zinc-blende InP in F-43m, (110) surface, 10.5 Å film
functional: PBE
electron affinity (EA): 4.13 eV
expt.: electron affinity 4.38 eV (single crystal, (110) face, photoelectric threshold minus gap)